First-principles data

BEEF-vdW, on RPBE's structures gives the (11-20) surface of ScZn2 [P6/mmm] (slab: large) a ΔE_ads of Cl* (DFT, BEEF-vdW) of -2.59 eV, an adsorption energy ΔE_ads of OH calculated with the BEEF-vdW functional of -2.23 eV and a BEEF-vdW adsorption energy difference E_ads(Cl) − E_ads(OH) of -0.36 eV.
BEEF-vdW, on RPBE's structures gives Ti₂AlB₆(0001) [P6/mmm, #191] (slab: large) a ΔE_ads of Cl* (DFT, BEEF-vdW) of -2.16 eV, an adsorption energy ΔE_ads of OH calculated with the BEEF-vdW functional of -1.79 eV and a BEEF-vdW adsorption energy difference E_ads(Cl) − E_ads(OH) of -0.37 eV.
BEEF-vdW, on RPBE's structures predicts that CoBe₂Al₄(111) [Cmcm, #63] (slab: large) has a ΔE_ads of Cl* (DFT, BEEF-vdW) of -1.77 eV, an adsorption energy ΔE_ads of OH calculated with the BEEF-vdW functional of -1.68 eV and a BEEF-vdW adsorption energy difference E_ads(Cl) − E_ads(OH) of -0.09 eV.
BEEF-vdW, on RPBE's structures gives NiTi₄Te₈(0001) [P3m1, #156] (slab: large) a ΔE_ads of Cl* (DFT, BEEF-vdW) of 0.30 eV.